Computed values

According to r2SCAN, triclinic Al31BBa16O64 (space group #1) has a density of 4.10 g/cm³, an energy above competing phases of 5 meV/atom and a cohesive energy of 6.27 eV/atom.
At the G₀W₀@r2SCAN (with r2SCAN's spin-orbit coupling added) level, rhombohedral GeLi3Mg5Sb3 (space group #160) shows a calculated least direct gap by G0W0 with spin-orbit coupling of 1.86 eV and a calculated excess of the least direct gap over the band gap by G0W0 with spin-orbit coupling of 0.50 eV.
At the RPBE level, a (001)-oriented surface of tetragonal CLa5S4 (space group #87) (remark: on (001), next to La) shows a barrier to splitting gaseous N2 in RPBE of 0.26 eV.
At the r2SCAN+rVV10 level, a (13-41)-oriented surface of rhombohedral Cs6I4S (space group #167) shows a surface energy of 0.21 J/m².
According to r2SCAN, Cs2HfO3 (space group Cmcm) has a bulk modulus of 48 GPa.
At the r2SCAN level, Mg18Zn8TiO27 (space group R-3m) shows a bulk modulus of 169 GPa.
At the r2SCAN level, a neutral vacancy on the N sublattice (V_N) in orthorhombic CaLu2N4Zr (space group #65) shows a change of the net moment by a vacancy of 0.00 μB.
At the r2SCAN level, tetragonal GaTaZn2 (space group #123) shows an energy of formation of -0.19 eV per atom.
According to the study of doping limits (r2SCAN, against HSE06's band edges), orthorhombic Nb2O6Sr (space group #62) has a p-type doping limit above the valence-band top of 1.78 eV and a n-type doping limit below the conduction-band bottom of -0.29 eV.
According to r2SCAN, the (111) surface of Zr2Zn3Al (space group Pmm2) has a surface energy of 1.63 J/m².
According to r2SCAN, Fe in an interstitial position (Fe_i) in orthorhombic Ca2O3Sc (space group #71) (remark: with the framework broken) has a binding energy of one added Fe atom of -5.21 eV.
At the the study of doping limits (r2SCAN, against HSE06's band edges) level, monoclinic O8TlV3 (space group #11) shows a p-type doping limit above the valence-band top of 1.14 eV.
According to r2SCAN, orthorhombic Ag7Cr8S32TlZr8 (space group #42) has a largest atomic moment of 2.79 μB, a magnetisation of 0.00 T and a lead of parallel spins over the best other order of -5 meV per magnetic atom.
According to r2SCAN, Mn2Pt5Zn (space group Pbam) has a shear modulus of 82 GPa and a Young's modulus of 216 GPa.
At the r2SCAN+rVV10 level, rhombohedral CdP2Rb4 (space group #166) shows a shear modulus of 7 GPa and a Young's modulus of 19 GPa.
According to the study of a defect (r2SCAN+rVV10, against HSE06's band edges), Cu on In's site in zinc-blende InP (space group F-43m) has a defect's formation energy in mid-gap, under the growth that favours it of 1.50 eV.
According to r2SCAN, tetragonal MoO6Sr2Zn has a net moment of 0.00 μB per atom.
At the r2SCAN level, the (112) surface of Pd3Se (space group Cmcm) shows a surface energy of 0.84 J/m².
According to r2SCAN+rVV10, cubic BeCd3Te4 (space group #215) (remark: no self-trapped carrier was found) has a hole self-trapping energy of 0.00 eV.
At the r2SCAN+rVV10 level, a (10-14)-oriented surface of ilmenite-type NaNbO3 shows a surface energy of 0.74 J/m².
According to r2SCAN, tetragonal Mg2P4PbSn (space group #82) has an energy of formation of -0.32 eV per atom.
According to r2SCAN+rVV10, rhombohedral Cu9Se8 (space group #160) has a volume of 19.2 Å³ per atom.
According to r2SCAN, tetragonal NiO6Sr2W (space group #87) has a bulk modulus of 155 GPa.
At the r2SCAN level, hexagonal GaNi2 (space group #194) shows an energy of formation of -0.30 eV per atom.
At the r2SCAN level, BaLa2PdO5 (space group P4/mbm) shows a bulk modulus of 124 GPa.
At the r2SCAN level, a neutral vacancy on the Ta sublattice (V_Ta) in orthorhombic MgN4Ta2 (space group #63) (Ta-rich conditions) shows a defect formation energy of 7.40 eV.
According to r2SCAN, a (001)-oriented surface of tetragonal GeNbTh (space group #139) has a work function of 2.49 eV.
According to G0W0 with spin-orbit coupling, tetragonal GeTe4Zn2 (space group #121) has a calculated band gap of 1.13 eV.
At the r2SCAN with independent particles and HSE06's gap, at long wavelengths level, orthorhombic Ag3AsSe4 (space group #31) (gap: HSE06, wavelength: 589, thickness: 500) shows a long-wave refractive index by independent particles of 3.09 and a long-wave birefringence by independent particles of 0.077.
At the r2SCAN level, a (0001)-oriented surface of hexagonal Re2Y (space group #194) shows a surface energy of 2.21 J/m².
According to r2SCAN, pyrochlore O7Sm2Ti2 (remark: without LO-TO splitting) has a top optical phonon of 758 cm⁻¹.
According to r2SCAN+rVV10, trigonal ErNaP2S6 (space group #163) (remark: 4f moments left out) has a net moment of 0.00 μB per atom.